Ga on As's site next to Te on As's site in zinc-blende GaAs [F-43m] (charge 0, spin 1/2, about Cs symmetry, nucleus: As with 4 Ga at 2.46 to 2.47 Å, 3.99 Å from the atom with the most spin) was studied in r2SCAN on HSE06 geometries (remark: the isotropic part lacks core polarization; in a test radical the isotropic part was over 25% off the all-electron value), where its isotropic ⁷⁵As hyperfine coupling a equals 61.3 MHz and its axial ⁷⁵As hyperfine coupling b (A∥ = a + 2b) equals 23.5 MHz.